Pb4 Se1 Te4 Zn1 [Cm] by DFT (PBEsol) -> average volume per atom 30.9 A^3/atom
Al2 Sn4 Sr3 [C2/m] by PET-OMat-S (machine-learned potential) -> lowest optical-branch frequency at the BZ center (negative for an imaginary mode) 28.13 cm-1
Al3 As2 In4 P5 [R3m], uniaxial strain ε = +2% along [11-20] by PET-MAD-S 1.6 (machine-learned potential) -> average volume per atom 24.3 A^3/atom
Cu1 Hf1 Ti1 [P4/nmm], biaxially strained by +1.5% in the (110) plane by PET-MAD-S 1.6 (machine-learned potential) -> energy difference ΔE with respect to the unstrained lattice 3.873 meV atom⁻¹, average in-plane stress (tensile positive) 2.439 GPa